First-principles data

## amorphous SiO$_{2}$ bearing 4.1 fluorine atoms per square nanometer, reaction RuO4 → RuO4* (with its Ru=O added across a bond of the surface's Si, which opens), 1.45 nm² supercell
r²SCAN+rVV10 results
remark: this method missed its lab check on barriers; a higher saddle may lie on the way; an unconfirmed saddle; one patch of a glass that a learned potential made; the slab has a lower form
activation barrier (from the adsorbed state): 1.03 eV
transition-state energy (relative to the separated reactants): 0.52 eV

## breaking of the Si-C bond in a cluster model of SiCN, Si(NH$_{2}$)$_{3}$-CH$_{2}$SiH$_{3}$, on reaction with HF$_{2}$⁻ in the aqueous phase, 3 additional explicit water molecules, 1 M etchant, associative mechanism
LC-ωPBE-D3(BJ)/SMD//B3LYP-D4 results
remark: this method missed its lab check
Gibbs energy of the product complex relative to the separated reactants (25 °C): -98.7 kJ/mol